First-principles data

When an N vacancy with added H and F near the interface of Si3N4 on the polar faces of GaN (1.4 Å into the GaN from interface 1, the Ga face, (0001), of GaN against Si3N4) is calculated with HSE06 hybrid DFT (remark: one site in one model; not checked against measurements), the passivation reaction energy (negative if exothermic) exchanging atoms with H2 molecules and F2 molecules (Fermi level at mid-gap of GaN) is -4.16 eV and the passivation reaction energy (negative if exothermic) from HF (Fermi level at mid-gap of GaN) is -1.25 eV.